Computed values

* cyclo[C(CH2)CHCHCHCH] on Al-terminated D0₂₃-type ZrAl3(110): rev-vdW-DF2 (remark: this method missed its lab check) E_ads (negative if bound) -1.98 eV, E_f (vs. CH4(g), H2(g)) 5.86 eV
* iPrOH adsorbed on bare β-Si3N4(0001), adsorbed as the whole molecule, 0.67 per square nanometre: RPBE-D3//r²SCAN+rVV10 (remark: not checked against measurements; the surface is metastable, as it has a lower form; at best metastable, as a reacted form is lower in r2SCAN+rVV10) adsorption energy E_ads (negative = exothermic) -0.64 eV
* cyclo[CH(CH2CH3)CH2CH2CH2CH2] surface species on rhodium (100): rev-vdW-DF2 (remark: this method missed its lab check) E_ads (negative if bound) -0.89 eV, E_f (vs. CH4(g), H2(g)) 3.75 eV
* WF6 adsorbed on As-S dimer-terminated GaAs(100)-(2×2), adsorbed as the whole molecule, 0.78 per square nanometre: RPBE-D3//r²SCAN+rVV10 (remark: not checked against measurements; the gap nearly closes, so it's sensitive to the cell and method) adsorption energy E_ads (negative = exothermic) -0.42 eV
* atomic I adsorbed on Si-terminated MnP-type RhSi(011) (axes b < a < c) precovered with 8.2 I per nm², in-plane cell area 1.58 nm²: RPBE//rev-vdW-DF2 (remark: the same calculation in rev-vdW-DF2 missed its lab check on clean surfaces; the layer rearranges into a higher form than its reference, and a lower one may exist) E_ads (negative if bound) -0.26 eV, shift in adsorption energy vs. the clean surface (positive if weaker) 1.65 eV
* Ti(C6H6)2 adsorbed on Si-terminated C54-TiSi2(111) precovered with 17.6 Ti per nm², 1.82 nm² cell: optB88-vdW//rev-vdW-DF2 (remark: the same calculation in rev-vdW-DF2 missed its lab check on clean surfaces; it may split as it lands) E_ads (negative if bound) -3.27 eV, shift in adsorption energy vs. the clean surface (positive if weaker) -2.11 eV
* MoH2Cp2 adsorbed on Mo(110) precovered with 11.4 H per nm², in-plane cell area 1.75 nm²: RPBE//rev-vdW-DF2 (remark: the same calculation in rev-vdW-DF2 missed its lab check on clean surfaces; an adsorbate's ring lies on the surface, and has nearly left its metal; an adsorbed state may be short-lived) E_ads (negative if bound) -1.22 eV
* atomic Cl adsorbed on Si-terminated NiSi2(111) precovered with 15.6 Si per nm², in-plane cell area 1.15 nm²: optB88-vdW//rev-vdW-DF2 (remark: the same calculation in rev-vdW-DF2 missed its lab check on clean surfaces) E_ads (negative if bound) -3.42 eV, shift in adsorption energy vs. the clean surface (positive if weaker) 0.15 eV
* SiHCl3 adsorbate on a NiSi(111) slab with Ni/Si termination and 1.9 preadsorbed C5H5 per nm², in-plane cell area 1.54 nm²: r²SCAN+rVV10//rev-vdW-DF2 (remark: the same calculation in rev-vdW-DF2 missed its lab check on clean surfaces) E_ads (negative if bound) -0.49 eV
* IrH(CO)4 on Ir(111) with 7.8 preadsorbed O atoms per nm², in-plane cell area 1.03 nm²: rev-vdW-DF2 (remark: this method missed its lab check on clean surfaces; the layer rearranges into a higher form than its reference, and a lower one may exist; an adsorbed state may be short-lived) E_ads (negative if bound) -1.10 eV
* Ru(EtCp)2 adsorbed on a free monolayer of WS2, adsorbed as the whole molecule, 0.72 per square nanometre: RPBE-D3//r²SCAN+rVV10 (remark: not checked against measurements) adsorption energy E_ads (negative = exothermic) -0.77 eV
* EtSH adsorbed on Si(111), with one OH on each top Si atom, adsorbed as the whole molecule, 0.87 per square nanometre: rev-vdW-DF2//r²SCAN+rVV10 (remark: not checked against measurements; an idealized termination) adsorption energy E_ads (negative = exothermic) -0.55 eV